DFT results

amorphous InGaZnO4 with 6.9 OH per nm², band of the Ga-O stretch of OH bonded to Ga and W (mixed with the antisymmetric W-F stretch of F bonded to W; Ga-F stretch of F bonded to Ga and W; one mode per cell) at the reacting site after the step O-H* + WF6 → O-WF5* + HF, 1.2 nm² cell / r2SCAN+rVV10 (remark: not checked against measurements; one small patch, and a learned potential made the glass; the product may have lower forms) / integrated IR absorption intensity per cell, polarised along the surface normal 3.1 km/mol